DFT results

crystal & space group & functional & result \\
\hline
monoclinic Be1 F1 O4 P1 Ra1 & Cc & r2SCAN & electron effective mass along b 0.40 m₀; effective electron mass m*_e (⊥ to that direction) 0.44 m₀ \\
Tl3Ce3HfS8 & R-3m & r²SCAN+rVV10 shifted to the HSE06 gap & long-wavelength refractive index 2.37; clamped-ion dielectric permittivity ε(∞) 5.64; optical constant n at 589 nm 2.52; long-wavelength birefringence 0.008; Δn(589 nm) 0.049; direct optical absorption onset E_onset at 1 μm⁻¹ 2.10 eV \\
NaPaF6 & Fm-3m & r²SCAN shifted to the HSE06 gap & direct optical absorption onset E_onset at 10 μm⁻¹ 7.91 eV; α at 589 nm (direct transitions only) 0.00 per μm; ideal PCE at 0.5 μm absorber thickness (direct transitions only) 0.0 % \\
Zr2CuGa3 & Fmmm & r2SCAN & PDOS(E_F) of zirconium 4d orbitals per eV per atom of Zr 0.69; PDOS(E_F) of copper 3d orbitals per eV per atom of Cu 0.13; PDOS(E_F) of gallium 4s orbitals per eV per atom of Ga 0.010; PDOS(E_F) of gallium 4p orbitals per eV per atom of Ga 0.14 \\
monoclinic Se3 Ta1 V1 & C2/m & HSE06 & calculated energy band gap 0.20 eV \\
ScNb4S8 & P63/mmc & r2SCAN & heat of formation -1.53 eV atom⁻¹ \\
tetragonal ordered Ba₀.₂₅Sr₀.₇₅NbO₃ & P4/mmm & r2SCAN & bare intraband plasma frequency ħω_p 4.73 eV; lowest bulk plasmon energy 2.21 eV; transparency window width above the plasmon energy 0.53 eV; localized surface plasmon resonance quality factor −ε_1/ε_2 at 633 nm 4.8; solar absorptance α_s (opaque) 35 %; VLT (10 nm film) 97 % \\
monoclinic F4 Sn1 Zn1 & C2/c & HSE06 & calculated E_g^dir 4.51 eV; calculated E_gap with SO coupling 4.16 eV; calculated E_g^dir (with SOC) 4.49 eV \\
monoclinic Al4 B2 Co1 O10 & P2₁/c & r²SCAN+U & Bader volume averaged over Co sites 8.7 Å³; Bader volume averaged over Al sites 3.2 Å³; Bader volume averaged over B sites 1.2 Å³; Bader volume averaged over O sites 11.8 Å³ \\
BeInPO4 & Pna21 & r2SCAN & occupation n_2p per O atom 5.0; VBM-referenced center of mass of the occupied O 2p partial DOS -5.14 eV \\
trigonal Cr1 Ir1 O6 Sr1 & P312 & r2SCAN & largest spin magnetic moment in an atom-centered sphere 1.55 μB \\
hexagonal Ce1 Pb1 Pd1 & P6̄2m & r2SCAN & shortest Pd–Pb bond length 2.89 Å; shortest Ce–Pd bond length 3.15 Å \\
fergusonite DyNbO₄ & - & r2SCAN & valence-band hole effective mass at an angle of 22° to the reciprocal axis c* 1.3 m₀; hole effective mass at 2° from [101̄] 2.2 m₀; m_h* along b 7.3 m₀ \\
Zr2Co2Ga & Immm & r2SCAN & bulk elastic modulus 142 GPa \\
orthorhombic Ga1 In6 Zn1 & Amm2 & r2SCAN & PDOS(E_F) of zinc 3d orbitals per eV per atom of Zn 0.007; PDOS(E_F) of indium 5s orbitals per eV per atom of In 0.13; PDOS(E_F) of indium 5p orbitals per eV per atom of In 0.29; PDOS(E_F) of gallium 4s orbitals per eV per atom of Ga 0.11; PDOS(E_F) of gallium 4p orbitals per eV per atom of Ga 0.37 \\
monoclinic Ba1 Mn2 O6 Y1 & C2/m & r²SCAN+U & PDOS(E_F) of barium 5d orbitals per eV per atom of Ba 0.004; PDOS(E_F) of yttrium 4d orbitals per eV per atom of Y 0.011; PDOS(E_F) of manganese 3d orbitals per eV per atom of Mn 0.33; PDOS(E_F) of oxygen 2p orbitals per eV per atom of O 0.080 \\
Sc4RhPd5 & C2/m & r2SCAN & average net Bader charge per Sc atom 1.60 e; average net Bader charge per Rh atom -1.17 e; average net Bader charge per Pd atom -1.04 e \\
orthorhombic Am1 O9 Sb3 & Cmcm & r2SCAN & conduction-band density-of-states effective mass 2.6 m₀; effective density of states in the conduction band at room temperature 1e+20 per cm³; energy distance to the next-lowest conduction band with the same spin orientation 0.06 eV; energy separation to the opposite-spin conduction band minimum 0.80 eV; valence-band hole effective mass 37 m₀; m*_DOS,h 19 m₀ \\
SrMg(SO4)2 & R-3 & r²SCAN + spin-orbit coupling & E_g (r2SCAN+SOC) 7.06 eV \\
NbV2Ga3 & Cmmm & r2SCAN & PDOS(E_F) of niobium 4d orbitals per eV per atom of Nb 0.66; PDOS(E_F) of vanadium 3d orbitals per eV per atom of V 0.80; PDOS(E_F) of gallium 4s orbitals per eV per atom of Ga 0.023; PDOS(E_F) of gallium 4p orbitals per eV per atom of Ga 0.12 \\
KAgCoBr5 & C2/c & r²SCAN+U+rVV10 & convex hull distance ΔE_hull 48 meV atom⁻¹; calculated density 4.17 g/cc \\
C15 ZrCo₂ & - & r²SCAN + spin-orbit coupling & total spin magnetisation (μ₀M_spin) 0.56 T \\
Ga2Sn2Bi & P4/mbm & r²SCAN+rVV10 & Re(ε) at 633 nm -41; imaginary dielectric function ε_2(633 nm) 23 \\
La2AuGaSe5 & Cmc21 & r²SCAN+rVV10 & average net Bader charge per La atom 1.84 e; average net Bader charge per Au atom -0.11 e; average net Bader charge per Ga atom 1.08 e; average net Bader charge per Se atom -0.93 e \\
monoclinic Na₂O₂·8H₂O & C2/c & r²SCAN+rVV10 & electric field gradient V_zz at Na 0.54 ×10²¹ V/m²; EFG asymmetry (Na) 0.48; modulus of the sodium nuclear quadrupole coupling e²Qq/h 1.35 MHz; highest zero-field quadrupole resonance frequency of the Na nuclei 0.701 MHz \\
orthorhombic Ga2 In1 La2 & Cmmm & r2SCAN & mean atomic volume 26.5 Å³ per atom \\
orthorhombic Si & P222₁ & r2SCAN & heat of formation 0.06 eV atom⁻¹ \\
monoclinic Al7 Zn3 & C2/m & r2SCAN & elastic constant C46 -0.1 GPa \\
ZnBeSe2 & R3m & r2SCAN & mean atomic volume 20.0 Å³ per atom \\
cubic Co1 Pt3 & Pm3̄m & r2SCAN & bulk elastic modulus 244 GPa \\
Ag2RhF6 & P42/mnm & r2SCAN & electric field gradient V_zz at Ag 1.32 ×10²¹ V/m²; EFG asymmetry (Ag) 0.73; electric field gradient V_zz at Rh -9.66 ×10²¹ V/m²; EFG asymmetry (Rh) 0.93 \\
orthorhombic Co5 Cr1 Ti6 & Cmmm & r2SCAN & Cr atomic magnetic moment μ(Cr) 0.17 μB \\